Computed values

Calculations on one O atom captured by the V monovacancy in V2N (P-31m) (O adjacent to 5 V and 2 N) with r²SCAN yield a shortest O-V distance of 1.97 Å, a shortest O-N distance of 2.42 Å and a distance of O from the nearest ideal V site (a vacated one) of 1.94 Å.